Computed values

1. HfO2, PKA on the Hf sublattice, baddeleyite-type P2_1/c (a < b < c, β = 99°), 7-fold coordinated by O, 192 atoms, T = 0 K, PKA direction [-1 -0.09 0.02], 47° from the direction toward a bonded neighbour, passing 0.8 Å from the O atom 3.5 Å ahead, one run at E_PKA = 51.4 eV: r²SCAN molecular dynamics distance of the struck atom from its site (at 8.85 fs) 0.65 Å, distance of the struck atom from its site (at 13.48 fs) 0.97 Å, distance of the struck atom from its site (at 18.3 fs) 1.29 Å, distance of the struck atom from its site (at 28.62 fs) 1.93 Å, distance of the struck atom from its site (at 40.91 fs) 2.55 Å, distance of the struck atom from its site (at 62.33 fs) 3.40 Å
2. pristine Pt(111), ordered monolayer of the alcohol C8H18O (R-OH → RO* + ½ H2, R = octyl), 4.28 molecules/nm², 2 per cell: r²SCAN+rVV10 on rev-vdW-DF2 geometries (remark: not checked against measurements) reaction energy per molecule (from the uncoated surface and the gas, negative if favourable) -0.24 eV, work function of the uncoated surface 5.84 eV
3. surface reaction Al(N(CH3)2)3* -> Al(N(CH3)2)2* + N(CH3)2* on RuAl(100) with Al termination, precovered with 11.2 F per nm², surface cell area 1.61 nm²: rev-vdW-DF2 (remark: this method missed its lab check on clean surfaces' barriers; the layer rearranges into a higher form than its reference, and a lower one may exist; the barrier may be too high, as the path starts above the reactants' lowest state; the search may have missed a lower arrangement of the layer) activation barrier from the adsorbed reactant 1.29 eV
4. one additional Ar atom incorporated in an amorphous Ta2N matrix, in one cell, at the highest saddle of the easiest endless path, with nearby atoms Ta 2.38, Ta 2.41, Ta 2.42, N 2.52, Ta 2.56, N 2.58, N 2.73 Å away, without zero-point energy: RPBE on rescaled r²SCAN geometries (remark: not checked against measurements; the chain of hops may not join up in DFT; for H in metallic glasses such barriers are mostly above the measured ones; a learned potential made the glass) activation energy of permeation (per atom, from Ar gas) 9.42 eV